DFT results

## orthorhombic Ni3FeB2 (space group No. 42)
revTPSS results
volume: 8.6 Å³/atom

## tetragonal Al2SiS (space group No. 122), temperature: 300
Boltzmann equation in r2SCAN results
mean lattice thermal conductivity in r2SCAN at 300 K: 24.0 W/(m K)
lattice thermal conductivity in its worst direction at 300 K by the Boltzmann equation in r2SCAN: 23.77 W/(m K)
ratio of the best direction's lattice thermal conductivity to the worst's at 300 K by the Boltzmann equation in r2SCAN: 1.02
mean width of the phonons, as a share of their frequency, at 300 K by the Boltzmann equation in r2SCAN: 0.85 %
share of the lattice thermal conductivity that is tunnelling between modes at 300 K by the Boltzmann equation in r2SCAN: 1.30 %

## orthorhombic Mg3Sb2 (010) (space group No. 43)
r²SCAN results
ionization energy: 5.58 eV
experiment: Mg3Sb2 (P-3m1): ionisation energy = 3.8 eV (photoemission threshold)

## tetragonal HfBaN2 (space group No. 129)
HSEsol results
electronic permittivity: 6.11
lowest optical vibration at Γ: 72 cm⁻¹
highest vibration at Γ, with the longitudinal shift: 772 cm⁻¹